Calculated properties

At the r2SCAN + spin-orbit coupling level, n-type carriers in tetragonal Mg<sub>4</sub>SeTe<sub>3</sub> [P-4m2, #115] shows an absolute Seebeck coefficient S(T = 900 K) at doping level N = 1e+18 cm⁻³ of -476 uV/K, an absolute Seebeck coefficient S(T = 900 K) at doping level N = 1e+19 cm⁻³ of -283 uV/K and an absolute Seebeck coefficient S(T = 900 K) at doping level N = 1e+20 cm⁻³ of -133 uV/K.
According to r2SCAN + spin-orbit coupling, n-type carriers in hexagonal As<sub>2</sub>CaGa<sub>2</sub> [P6<sub>3</sub>/mmc, #194] (remark: The undoped crystal's own electrons and holes change the coefficient by 10 μV/K or more up to 10¹⁹ per cm³ at 600 K and up to 10¹⁹ at 900 K, and the second set's often at heavier doping and lower temperature too. Those values hang on the gap, and on giving electrons and holes the same relaxation time. r2SCAN usually makes a gap too narrow. HSE06 gives these bands a gap of 0.47 eV) has an absolute Seebeck coefficient S(T = 900 K) at doping level N = 1e+18 cm⁻³ of -23 uV/K, an absolute Seebeck coefficient S(T = 900 K) at doping level N = 1e+19 cm⁻³ of -206 uV/K, an absolute Seebeck coefficient S(T = 900 K) at doping level N = 1e+20 cm⁻³ of -240 uV/K and an absolute Seebeck coefficient S(T = 900 K) at doping level N = 1e+21 cm⁻³ of -120 uV/K.
According to r2SCAN + spin-orbit coupling, p-type transport in hexagonal NaNbO<sub>2</sub> [P6<sub>3</sub>/mmc, #194] has an absolute Seebeck coefficient S(T = 900 K) at doping level N = 1e+18 cm⁻³ of 609 uV/K, an absolute Seebeck coefficient S(T = 900 K) at doping level N = 1e+19 cm⁻³ of 412 uV/K, an absolute Seebeck coefficient S(T = 900 K) at doping level N = 1e+20 cm⁻³ of 223 uV/K and an absolute Seebeck coefficient S(T = 900 K) at doping level N = 1e+21 cm⁻³ of 86 uV/K.
According to r2SCAN + spin-orbit coupling, n-type carriers in Na3As-type trirubidium antimonide (remark: The undoped crystal's own electrons and holes change the coefficient by 10 μV/K or more up to 10¹⁸ per cm³ at 600 K and up to 10¹⁹ at 900 K, and the second set's often at heavier doping and lower temperature too. Those values hang on the gap, and on giving electrons and holes the same relaxation time. r2SCAN usually makes a gap too narrow. HSE06 gives these bands a gap of 0.59 eV) has an absolute Seebeck coefficient S(T = 900 K) at doping level N = 1e+18 cm⁻³ of -213 uV/K, an absolute Seebeck coefficient S(T = 900 K) at doping level N = 1e+19 cm⁻³ of -193 uV/K and an absolute Seebeck coefficient S(T = 900 K) at doping level N = 1e+20 cm⁻³ of -90 uV/K.
According to HSE06 + spin-orbit coupling, p-type transport in monoclinic Ca<sub>2</sub>FN<sub>2</sub> [C2/c, #15] has an absolute Seebeck coefficient S(T = 900 K) at doping level N = 1e+18 cm⁻³ of 2 uV/K, an absolute Seebeck coefficient S(T = 900 K) at doping level N = 1e+19 cm⁻³ of 2 uV/K, an absolute Seebeck coefficient S(T = 900 K) at doping level N = 1e+20 cm⁻³ of 1 uV/K and an absolute Seebeck coefficient S(T = 900 K) at doping level N = 1e+21 cm⁻³ of -1 uV/K.
At the r2SCAN + spin-orbit coupling level, p-type transport in enargite-type Cu<sub>3</sub>S<sub>4</sub>Sb (remark: The undoped crystal's own electrons and holes change the coefficient by 10 μV/K or more up to 10²⁰ per cm³ at 300 K, up to 10²⁰ at 600 K and up to 10²¹ at 900 K, and the second set's often at heavier doping and lower temperature too. Those values, of which some even have their sign reversed, hang on the gap, and on giving electrons and holes the same relaxation time. r2SCAN usually makes a gap too narrow. HSE06 gives these bands a gap of 0.49 eV) shows an absolute Seebeck coefficient S(T = 900 K) at doping level N = 1e+18 cm⁻³ of -6 uV/K, an absolute Seebeck coefficient S(T = 900 K) at doping level N = 1e+19 cm⁻³ of -3 uV/K, an absolute Seebeck coefficient S(T = 900 K) at doping level N = 1e+20 cm⁻³ of 34 uV/K and an absolute Seebeck coefficient S(T = 900 K) at doping level N = 1e+21 cm⁻³ of 133 uV/K.
According to r2SCAN + spin-orbit coupling, holes in ZnIn2SeS3 [P2/m] has an absolute Seebeck coefficient S(T = 900 K) at doping level N = 1e+18 cm⁻³ of 696 uV/K, an absolute Seebeck coefficient S(T = 900 K) at doping level N = 1e+19 cm⁻³ of 498 uV/K, an absolute Seebeck coefficient S(T = 900 K) at doping level N = 1e+20 cm⁻³ of 305 uV/K and an absolute Seebeck coefficient S(T = 900 K) at doping level N = 1e+21 cm⁻³ of 139 uV/K.
According to HSE06 + spin-orbit coupling, p-type transport in orthorhombic O<sub>7</sub>RhSbY<sub>2</sub> [Imma, #74] has an absolute Seebeck coefficient S(T = 900 K) at doping level N = 1e+18 cm⁻³ of 695 uV/K, an absolute Seebeck coefficient S(T = 900 K) at doping level N = 1e+19 cm⁻³ of 497 uV/K, an absolute Seebeck coefficient S(T = 900 K) at doping level N = 1e+20 cm⁻³ of 300 uV/K and an absolute Seebeck coefficient S(T = 900 K) at doping level N = 1e+21 cm⁻³ of 117 uV/K.
At the HSE06 + spin-orbit coupling level, holes in SrZr(BO3)2 [R-3] shows an absolute Seebeck coefficient S(T = 900 K) at doping level N = 1e+18 cm⁻³ of 829 uV/K, an absolute Seebeck coefficient S(T = 900 K) at doping level N = 1e+19 cm⁻³ of 630 uV/K, an absolute Seebeck coefficient S(T = 900 K) at doping level N = 1e+20 cm⁻³ of 432 uV/K and an absolute Seebeck coefficient S(T = 900 K) at doping level N = 1e+21 cm⁻³ of 235 uV/K.
At the HSE06 + spin-orbit coupling level, n-type carriers in orthorhombic Cd<sub>3</sub>HgS<sub>4</sub> [Pmn2<sub>1</sub>, #31] shows an absolute Seebeck coefficient S(T = 900 K) at doping level N = 1e+18 cm⁻³ of -402 uV/K, an absolute Seebeck coefficient S(T = 900 K) at doping level N = 1e+19 cm⁻³ of -213 uV/K and an absolute Seebeck coefficient S(T = 900 K) at doping level N = 1e+20 cm⁻³ of -75 uV/K.
According to r2SCAN + spin-orbit coupling, p-type transport in cubic hafnium vanadate [Pa-3, #205] (remark: The holes are so heavy that they may hop rather than move in bands, which the calculation assumes) has an absolute Seebeck coefficient S(T = 900 K) at doping level N = 1e+18 cm⁻³ of 838 uV/K, an absolute Seebeck coefficient S(T = 900 K) at doping level N = 1e+19 cm⁻³ of 640 uV/K, an absolute Seebeck coefficient S(T = 900 K) at doping level N = 1e+20 cm⁻³ of 441 uV/K and an absolute Seebeck coefficient S(T = 900 K) at doping level N = 1e+21 cm⁻³ of 241 uV/K.
At the HSE06 + spin-orbit coupling level, p-type transport in hexagonal ScF<sub>3</sub> (scandium(III) fluoride) [P6/mmm, #191] shows an absolute Seebeck coefficient S(T = 900 K) at doping level N = 1e+18 cm⁻³ of 868 uV/K, an absolute Seebeck coefficient S(T = 900 K) at doping level N = 1e+19 cm⁻³ of 670 uV/K, an absolute Seebeck coefficient S(T = 900 K) at doping level N = 1e+20 cm⁻³ of 472 uV/K and an absolute Seebeck coefficient S(T = 900 K) at doping level N = 1e+21 cm⁻³ of 273 uV/K.
According to r2SCAN + spin-orbit coupling, n-type carriers in monoclinic FO<sub>4</sub>Sb<sub>3</sub> [P2<sub>1</sub>/c, #14] has an absolute Seebeck coefficient S(T = 900 K) at doping level N = 1e+18 cm⁻³ of -716 uV/K, an absolute Seebeck coefficient S(T = 900 K) at doping level N = 1e+19 cm⁻³ of -517 uV/K, an absolute Seebeck coefficient S(T = 900 K) at doping level N = 1e+20 cm⁻³ of -321 uV/K and an absolute Seebeck coefficient S(T = 900 K) at doping level N = 1e+21 cm⁻³ of -144 uV/K.
According to r2SCAN + spin-orbit coupling, n-type carriers in monoclinic CdO<sub>3</sub>Zn<sub>2</sub> [Cc, #9] (remark: The undoped crystal's own electrons and holes change the coefficient by 10 μV/K or more up to 10¹⁸ per cm³ at 900 K, and the second set's often at heavier doping and lower temperature too. Those values hang on the gap, and on giving electrons and holes the same relaxation time. r2SCAN usually makes a gap too narrow. HSE06 gives these bands a gap of 1.72 eV) has an absolute Seebeck coefficient S(T = 900 K) at doping level N = 1e+18 cm⁻³ of -249 uV/K, an absolute Seebeck coefficient S(T = 900 K) at doping level N = 1e+19 cm⁻³ of -200 uV/K and an absolute Seebeck coefficient S(T = 900 K) at doping level N = 1e+20 cm⁻³ of -80 uV/K.
According to r2SCAN + spin-orbit coupling, p-type transport in monoclinic Ba<sub>2</sub>S<sub>2</sub>Se<sub>2</sub>Sn [P2<sub>1</sub>/m, #11] has an absolute Seebeck coefficient S(T = 900 K) at doping level N = 1e+18 cm⁻³ of 640 uV/K, an absolute Seebeck coefficient S(T = 900 K) at doping level N = 1e+19 cm⁻³ of 442 uV/K, an absolute Seebeck coefficient S(T = 900 K) at doping level N = 1e+20 cm⁻³ of 248 uV/K and an absolute Seebeck coefficient S(T = 900 K) at doping level N = 1e+21 cm⁻³ of 84 uV/K.
According to HSE06 + spin-orbit coupling, holes in Sr3B6O11F2 [P21] (remark: The holes are so heavy that they may hop rather than move in bands, which the calculation assumes) has an absolute Seebeck coefficient S(T = 900 K) at doping level N = 1e+18 cm⁻³ of 781 uV/K, an absolute Seebeck coefficient S(T = 900 K) at doping level N = 1e+19 cm⁻³ of 582 uV/K, an absolute Seebeck coefficient S(T = 900 K) at doping level N = 1e+20 cm⁻³ of 383 uV/K and an absolute Seebeck coefficient S(T = 900 K) at doping level N = 1e+21 cm⁻³ of 178 uV/K.